DFT results

Within ωB97M-V//ωB97X-D3(BJ), the GaF₃⁺ + GaF₃ + 2e⁻ product channel of electron collisions with (GaF₃)2 in the gas phase (remark: not checked against measurements) is found to have a 0 K thermochemical limit for the reaction of 15.58 eV.

the gas-phase dissociative ionization e⁻ + SnHMe → SnH⁺ + CH3 + 2 e⁻ was studied in r2SCAN-D4//ωB97X-D3(BJ) (remark: not checked against measurements), where its 0 K thermochemical limit for the reaction equals 9.58 eV.

Within ωB97M-V//ωB97X-D3(BJ), O⁻ production by DEA to gas-phase CoO(OH)₂ with Co(OH)₂ as the neutral fragment (remark: not checked against measurements; unsure, as CCSD(T) disagrees) is found to have a 0 K thermochemical limit for the reaction of 0.45 eV.

the electron-induced heterolytic cleavage ReOF₂ → ReOF⁺ + F⁻ in the gas phase was studied in r2SCAN-D4//ωB97X-D3(BJ) (remark: not checked against measurements), where its 0 K thermochemical limit for the reaction equals 11.35 eV.

the gas-phase ion-pair formation e⁻ + InH2(OEt) → InH2⁻ + OEt⁺ (rearranged) + e⁻ was studied in PBE0-D3(BJ)//ωB97X-D3(BJ) (remark: not checked against measurements), where its 0 K thermochemical limit for the reaction equals 8.19 eV.

the gas-phase dissociative electron attachment e⁻ + SiHMe(OEt)2 → SiMe(OEt)2 + H⁻ was studied in PBE0-D3(BJ)//ωB97X-D3(BJ) (remark: not checked against measurements), where its 0 K thermochemical limit for the reaction equals 3.25 eV.

Within r2SCAN-D4//ωB97X-D3(BJ), the gas-phase ion-pair formation e⁻ + Ge(iPr)Cl3 → GeCl3⁻ + iPr⁺ + e⁻ (remark: not checked against measurements) is found to have a 0 K thermochemical limit for the reaction of 6.53 eV.

Cl⁻ production by DEA to gas-phase SiCl₃(NiPr₂) with SiCl₂(NiPr₂) as the neutral fragment was studied in PBE0-D3(BJ)//ωB97X-D3(BJ) (remark: not checked against measurements), where its 0 K thermochemical limit for the reaction equals 1.12 eV.

Within CCSD(T)//ωB97X-D3(BJ), e + SiOFBr → O + SiFBr+ + 2e (dissociative ionization, gas phase) (remark: not checked against measurements) is found to have a 0 K thermochemical limit for the reaction of 15.27 eV.

Within ωB97M-V//ωB97X-D3(BJ), the gas-phase dissociative electron attachment e⁻ + SH(OMe) → S(OMe)⁻ + H (remark: not checked against measurements) is found to have a 0 K thermochemical limit for the reaction of 1.59 eV.

Within ωB97M-V//ωB97X-D3(BJ), the ionizing collision of an electron with a free SnHI₂ molecule producing SnI₂ + H⁺ + 2e (remark: not checked against measurements) is found to have a 0 K thermochemical limit for the reaction of 14.70 eV.

Br⁻ production by DEA to gas-phase GaBr₃(CO) with GaBr₂(CO) as the neutral fragment was studied in r2SCAN-D4//ωB97X-D3(BJ) (remark: not checked against measurements), where its 0 K thermochemical limit for the reaction equals 0.29 eV.

the gas-phase dissociative ionization e⁻ + ZnCl2(py) → ZnCl2⁺ + pyridine + 2 e⁻ (py: pyridine) was studied in r2SCAN-D4//ωB97X-D3(BJ) (remark: not checked against measurements), where its 0 K thermochemical limit for the reaction equals 12.38 eV.

Within PBE0-D3(BJ)//ωB97X-D3(BJ), the gas-phase dissociative ionization e⁻ + TiF2(NMe2)2 → TiF(NMe2)2 + F⁺ + 2 e⁻ (remark: not checked against measurements) is found to have a 0 K thermochemical limit for the reaction of 23.38 eV.

Within B2GP-PLYP-D3(BJ)//ωB97X-D3(BJ), O⁻ production by DEA to gas-phase TaOCl₂ with TaCl₂ as the neutral fragment (remark: not checked against measurements; a ground state's spin is unsure) is found to have a 0 K thermochemical limit for the reaction of 6.89 eV.

Within ωB97M-V//ωB97X-D3(BJ), the gas-phase dissociative ionization e⁻ + n-C3F7OCF=CF2 → n-C3F7 + CF2CFO⁺ + 2 e⁻ (parent molecule: perfluoro(propyl vinyl ether)) is found to have a 0 K thermochemical limit for the reaction of 11.69 eV.

Within PBE0-D3(BJ)//ωB97X-D3(BJ), the gas-phase dissociative ionization e⁻ + Sb(OMe)2 → Sb(OMe) + OCH3⁺ (rearranged) + 2 e⁻ (remark: not checked against measurements) is found to have a 0 K thermochemical limit for the reaction of 10.06 eV.

Within PBE0-D3(BJ)//ωB97X-D3(BJ), the ionizing collision of an electron with a free TaClBr molecule producing TaCl + Br⁺ + 2e (remark: not checked against measurements; includes a large, rough spin-orbit shift; a ground state's spin is unsure) is found to have a 0 K thermochemical limit for the reaction of 16.37 eV.

the gas-phase dissociative ionization e⁻ + ZnH(OSiMe3) → ZnH⁺ + OSiMe3 + 2 e⁻ was studied in ωB97M-V//ωB97X-D3(BJ) (remark: not checked against measurements), where its 0 K thermochemical limit for the reaction equals 12.39 eV.

the gas-phase dissociative ionization e⁻ + BH2Ph → BHPh⁺ + H + 2 e⁻ was studied in CCSD(T)//ωB97X-D3(BJ) (remark: not checked against measurements), where its 0 K thermochemical limit for the reaction equals 11.01 eV.

the ionizing collision of an electron with a free MoF₃Cl₃ molecule producing MoF₃Cl₂ + Cl⁺ + 2e was studied in B2GP-PLYP-D3(BJ)//ωB97X-D3(BJ) (remark: not checked against measurements), where its 0 K thermochemical limit for the reaction equals 14.71 eV.

the electron-induced heterolytic cleavage GeHBr → GeH⁺ + Br⁻ in the gas phase was studied in PBE0-D3(BJ)//ωB97X-D3(BJ) (remark: not checked against measurements), where its 0 K thermochemical limit for the reaction equals 8.08 eV.

Within r2SCAN-D4//ωB97X-D3(BJ), the gas-phase dissociative ionization e⁻ + P(iPr)Cl2 → PCl2 + iPr⁺ + 2 e⁻ (remark: not checked against measurements) is found to have a 0 K thermochemical limit for the reaction of 9.89 eV.

Within r2SCAN-D4//ωB97X-D3(BJ), the gas-phase dissociative electron attachment e⁻ + GeMeF → GeMe⁻ + F (remark: not checked against measurements) is found to have a 0 K thermochemical limit for the reaction of 4.47 eV.

Within PBE0-D3(BJ)//ωB97X-D3(BJ), the ionizing collision of an electron with a free ZnF₂ molecule producing ZnF + F⁺ + 2e (remark: not checked against measurements) is found to have a 0 K thermochemical limit for the reaction of 22.39 eV.

Within PBE0-D3(BJ)//ωB97X-D3(BJ), the gas-phase dissociative electron attachment e⁻ + SbHCl2 → SbHCl⁻ + Cl (remark: not checked against measurements) is found to have a 0 K thermochemical limit for the reaction of 1.71 eV.

the gas-phase dissociative electron attachment e⁻ + PO2Cl → POCl⁻ + O was studied in r2SCAN-D4//ωB97X-D3(BJ) (remark: not checked against measurements), where its 0 K thermochemical limit for the reaction equals 3.55 eV.

the gas-phase dissociative electron attachment e⁻ + AlH(NHtBu) → AlH + NHtBu⁻ was studied in ωB97M-V//ωB97X-D3(BJ) (remark: not checked against measurements), where its 0 K thermochemical limit for the reaction equals 1.90 eV.

Within r2SCAN-D4//ωB97X-D3(BJ), the gas-phase dissociative ionization e⁻ + CH2Ph → C7H6⁺ (SMILES [CH]c1ccccc1) + H + 2 e⁻ (parent molecule: benzyl radical) (remark: not checked against measurements) is found to have a 0 K thermochemical limit for the reaction of 12.06 eV.

the gas-phase ion-pair formation e⁻ + Se(SiMe3)2 → Se(SiMe3)⁻ + SiMe3⁺ + e⁻ was studied in r2SCAN-D4//ωB97X-D3(BJ) (remark: not checked against measurements), where its 0 K thermochemical limit for the reaction equals 7.28 eV.

the gas-phase dissociative electron attachment e⁻ + MoCl4(NEtMe) → MoCl3(NEtMe) + Cl⁻ was studied in ωB97M-V//ωB97X-D3(BJ) (remark: not checked against measurements), where its 0 K thermochemical limit for the reaction equals -1.38 eV.

Within B2GP-PLYP-D3(BJ)//ωB97X-D3(BJ), gas-phase CO⁺ formation via e⁻ + RhI(CO)₂ → RhI(CO) + CO⁺ + 2e⁻ (remark: not checked against measurements; a ground state's spin is unsure) is found to have a 0 K thermochemical limit for the reaction of 16.23 eV.